{"compound": "TaSnSe4", "space_group": "P2/m", "system": "sheet, 2 layers", "method": "LDA", "remark": "doubtful: the cells may differ in a second way, such as a distortion that only some of them made, so their differences needn't come from the stated change", "DOS near EF (about ±0.2 eV) [states/eV per atom]": 0.402}
{"compound": "AlRu", "system": "(110) film, about 8 Å thick, with Ga for the outermost Al", "method": "PBE", "DOS near EF (about ±0.2 eV) [states/eV per atom]": 0.928}
{"compound": "HfTaNbC3", "space_group": "P3m1", "system": "(11-20) surface, 6.4 Å film", "method": "r2SCAN", "DOS near EF (about ±0.2 eV) [states/eV per atom]": 0.360}
{"compound": "HfWN2 (11-20) surface", "space_group": "#187", "system": "d_slab = 5.8 Å", "method": "PBEsol", "DOS near EF (about ±0.2 eV) [states/eV per atom]": 0.600}
{"compound": "CsCl-type VMn (110) surface", "system": "d_slab = 8.1 Å", "method": "PBE", "remark": "doubtful", "DOS near EF (about ±0.2 eV) [states/eV per atom]": 1.109}
{"compound": "HfTiGe2", "space_group": "Amm2", "method": "AM05", "DOS near EF (about ±0.2 eV) [states/eV per atom]": 0.442, "mean Fermi speed [10⁵ m/s]": 4.136}
{"compound": "CoNiAl2", "space_group": "P21", "system": "(001) surface, 13.7 Å film", "method": "PBEsol", "DOS near EF (about ±0.2 eV) [states/eV per atom]": 0.691}
{"compound": "rock-salt scandium monophosphide", "method": "LDA", "DOS near EF (about ±0.2 eV) [states/eV per atom]": 0.130}
{"compound": "rutile chromium(IV) oxide (100) surface", "space_group": "#136", "system": "d_slab = 4.4 Å", "method": "LDA", "DOS near EF (about ±0.2 eV) [states/eV per atom]": 0.370, "near-EF spin polarization [%]": 100, "largest on-site spin moment [Bohr magnetons]": 2.178}
{"compound": "2H-vanadium(IV) sulfide", "space_group": "#194", "system": "two-dimensional structure, thickness of 3 layers", "method": "PBE+D3(BJ)", "DOS near EF (about ±0.2 eV) [states/eV per atom]": 0.370, "near-EF spin polarization [%]": -26.83, "largest on-site spin moment [Bohr magnetons]": 0.785}
{"compound": "ordered TiSi0.5Ge0.5", "space_group": "#12", "method": "r2SCAN", "DOS near EF (about ±0.2 eV) [states/eV per atom]": 0.516}
{"compound": "bcc elemental iron (001) surface", "system": "d_slab = 7.1 Å", "method": "r2SCAN", "DOS near EF (about ±0.2 eV) [states/eV per atom]": 0.710, "near-EF spin polarization [%]": -54.23, "largest on-site spin moment [Bohr magnetons]": 3.156}
{"compound": "C54 TiSi2", "space_group": "Fddd", "method": "optB86b-vdW", "DOS near EF (about ±0.2 eV) [states/eV per atom]": 0.365}
{"compound": "TaSiC2 (11-20) surface", "space_group": "#160", "system": "d_slab = 9.6 Å", "method": "r2SCAN", "DOS near EF (about ±0.2 eV) [states/eV per atom]": 0.227}
{"compound": "FeIr3 (111) surface", "space_group": "#221", "system": "d_slab = 4.3 Å", "method": "revPBE", "remark": "doubtful", "DOS near EF (about ±0.2 eV) [states/eV per atom]": 1.958}
{"compound": "HfZrNbN3 (11-20) surface", "space_group": "#156", "system": "d_slab = 6.3 Å", "method": "PBEsol", "DOS near EF (about ±0.2 eV) [states/eV per atom]": 0.530}